Calculated properties

Calculations on the band of the antisymmetric C-H stretch of CH3 bonded to C (12 modes per cell) at the reacting site after the step O-H* + Mo(NtBu)2(NMe2)2 → O-Mo(NtBu)2(NMe2)* + HNMe2 on α-cristobalite SiO₂(101) with a single-silanol density of 4.9 nm⁻² (1.6 nm² cell) with rev-vdW-DF2 (remark: such values missed their lab check in r2SCAN+rVV10; the product may have lower forms) yield a harmonic wavenumber (intensity-weighted mean) of 3016 cm-1.
With r2SCAN+rVV10, we obtain for the band of the wag of SiH2 bonded to Ge and Si (mixed with the twist of SiH2 bonded to Ge and Si; one mode per cell) at the reacting site after the step Si2H6(g) → Si2H5* + H* (at the two atoms of one dimer (bare Si and bare Ge)) on pristine Si(001)(2×1) (2.4 nm² cell) (remark: the product may have lower forms) a harmonic wavenumber of 641 cm-1.